r2SCAN+rVV10 predicts that titanium tritelluride (TiTe<sub>3</sub>) [P2<sub>1</sub>/m] (NM calculation) has a ρ of 6.56 g/cm³, a cohesive energy (E<sub>coh</sub>) of 3.69 eV per atom and a density of states at the Fermi level of 0.338 per eV per atom.
GGA-PBEsol predicts that La2MgNi2 [P4/mbm] has a phonon contribution to the resistivity at room temperature along the best-conducting axis of 42.22 micro-ohm cm, a maximum-to-minimum directional resistivity ratio of 1.29, a resistivity due to phonon scattering at 77 K, calculated with Ziman's formula of 10.17 micro-ohm cm, a phonon-limited TCR at room temperature of 0.35 % per K, a τ<sub>Drude</sub>(300 K) of 8.8 fs and a ħω_p (PBEsol) of 3.34 eV.
r²SCAN predicts that Ag<sub>2</sub>PbSeI<sub>2</sub> [R3m] has a magnetization M of 0.00 μ_B/atom.
GGA-PBEsol predicts that BaLaAu2Sb2 [P-6m2] has a magnetization M of 0.00 μ_B/atom.
r2SCAN+rVV10 gives Cs<sub>2</sub>CaF<sub>4</sub> [I4/mmm] a ΔH<sub>f</sub> of -3.55 eV per atom.
PBE against the same mixture gives Li<sub>6</sub>Ba<sub>2</sub>Au [P4mm] (compare: mixture) an E(compound) − E(competing-phase mixture) in DFT-PBE of 33 meV per atom.
HSE gives PdSeBr<sub>2</sub> [P-1] a calculated direct band gap of 1.96 eV.
r²SCAN gives ThAlSi<sub>2</sub> [P-3m1] an atomic volume of 20.9 Å^3/atom.
r2SCAN+rVV10 gives thallium hexachlorostannate (Tl<sub>2</sub>SnCl<sub>6</sub>) [Fm-3m] a ρ of 5.11 g/cm³, a decomposition energy (negative if stable) of -81 meV per atom and a cohesive energy (E<sub>coh</sub>) of 3.09 eV per atom.
r2SCAN+rVV10 predicts that 2H-molybdenum(IV) selenide [P6<sub>3</sub>/mmc] has a ρ of 6.81 g/cm³, a decomposition energy (negative if stable) of -241 meV per atom and a cohesive energy (E<sub>coh</sub>) of 4.56 eV per atom. In the lab, it shows a density of 6.9 g/cm³ and a cohesive energy of 4.55 eV per atom (heats of formation).
PBE, from the optical spectrum predicts that Li<sub>3</sub>Sr<sub>2</sub>Al [P6<sub>3</sub>/mmc] (wavelength: 300, thickness: 10) has a free-carrier plasma frequency ω<sub>p</sub> of 2.79 eV.
a calculation of effective masses (r2SCAN on HSE06+D3's structure, without spin-orbit coupling) gives zinc phosphorus triselenide (Zn<sub>2</sub>P<sub>2</sub>Se<sub>6</sub>) [R-3] (remark: or more) an effective hole mass m<sub>h</sub>* along the direction of largest mass of 50 m0.
r2SCAN+rVV10 with independent particles and HSE06's gap, at long wavelengths predicts that KAuS [Cmcm] has a Δn(ω→0) in the IPA of 0.400 and a static refractive index in the independent-particle approximation of 2.21.
HSE gives Rb<sub>3</sub>AuPb<sub>4</sub> [Imm2] a calculated energy band gap of 0.45 eV.
r2SCAN+rVV10 gives Cs<sub>2</sub>S<sub>2</sub>O<sub>3</sub>·H<sub>2</sub>O [C2/m] a ΔH<sub>f</sub> of -1.54 eV per atom.
r2SCAN+D4 predicts that POBr9 [P21/m] has a magnetization M of 0.00 μ_B/atom.